Calculated properties

compound; symmetry; system; functional; result
PaOs2; C2221; -; r2SCAN; "shear modulus 40 GPa; Young's modulus 113 GPa"
MgS; F-43m; temperature: 800; Boltzmann equation in the hybrid HSE06; mean width of the phonons, as a share of their frequency, at 800 K by the Boltzmann equation in HSE06 3.32 %
rhombohedral ordered PtSn0.5Si0.5Se; R3, rhombohedral; -; r²SCAN+rVV10; bulk modulus 135 GPa
orthorhombic CSe2; Cmce, orthorhombic; -; HSE06+D3; volume 27.7 Å³/atom
monoclinic NaAsSe2; Cc, monoclinic; -; r2SCAN; electronic permittivity by r2SCAN 6.56
rhombohedral LiTl2CrF6; R-3m, rhombohedral; -; HSE06; theoretical band gap 5.13 eV
hexagonal Cu3Ge; P63/mmc, hexagonal; -; r2SCAN; bulk modulus 145 GPa
AgInGeTe4; I-4; (100) surface; r2SCAN; surface energy 0.33 J/m2